DFT results

GaRbCs2F6 (1 1 0) (No. 225), 6.5 Å thin film by rev-vdW-DF2 (remark: doubtful: it includes the strain energy of another functional's geometry) -> surface energy 0.41 J/m2
In3CuNi (No. 156), neutral indium vacancy (VIn) (next to 3 Cu, 6 In and 2 Ni), vs. pure elements, 30 atoms/cell by HSE06 (remark: doubtful: it includes the strain energy of another functional's geometry) -> formation energy 1.00 eV
TiPd2Zn3 (P4mm), (110) surface, 9.0 Å film by r2SCAN -> work function 4.55 eV
PtSrGe3 (1 0 0) (No. 107), 4.5 Å thin film by r2SCAN -> surface energy 0.81 J/m2
Cu3Au8 (No. 12), neutral hydrogen interstitial (H_{i}), 33-site supercell by r2SCAN+SOC -> density of states within about 0.4 eV of the Fermi level 0.284 states/eV per atom
Ni3CoFe (0 0 1) (No. 63), 5.2 Å thin film by r2SCAN -> work function 4.67 eV
In2Mg3Ca3 (No. 189), neutral indium vacancy (VIn), vs. pure elements, 24 atoms/cell by MS0 (remark: doubtful: it includes the strain energy of another functional's geometry) -> formation energy 1.29 eV
GaIr2Ta (No. 123), neutral tantalum vacancy (VTa), vs. pure elements, 32 atoms/cell by HSE06 (remark: doubtful: it includes the strain energy of another functional's geometry) -> formation energy 3.38 eV
Al3InP2Sb2 (No. 160) by PET-MAD-S 1.6 (machine-learned potential) (remark: without LO-TO splitting) -> highest zone-center phonon 429 cm-1
CuIr2Zr (No. 123), neutral carbon interstitial (C_{i}), 32-site supercell by PBEsol -> density of states within about 0.4 eV of the Fermi level 0.436 states/eV per atom
Sr2Au3Zn4Sn (P-4m2), Ba substituting for Sr, 25% Ba by r2SCAN+D3(BJ)-ATM -> density of states within about 0.4 eV of the Fermi level 0.438 states/eV per atom
NbCsP2O8 (No. 12), nitrogen substitutional on oxygen (NO) (site 1 of 3), 1 in every 24 substituted by r2SCAN -> net spin moment of the cell 1 μB, largest spin moment on one atom 0.498 μB